DFT results

## wurtzite GaN in P63mc, vacancy of Ga next to interstitial H, charge 0, spin 1, about Cs symmetry
HSE06 results
N↑ − N↓ summed over all Ga atoms: -0.03 electrons
N↑ − N↓ summed over all H atoms: 0.01 electrons
N↑ − N↓ summed over all N atoms: 2.02 electrons

## IGZO in No. 10, Li_Zn defect, Ga and Zn ordered in rows, charge +1, spin 1, about C1 symmetry
HSE06 results
N↑ − N↓ summed over all Ga atoms: -0.04 electrons
N↑ − N↓ summed over all In atoms: -0.01 electrons
N↑ − N↓ summed over all Li atoms: -0.01 electrons
N↑ − N↓ summed over all O atoms: 2.04 electrons
N↑ − N↓ summed over all Zn atoms: 0.01 electrons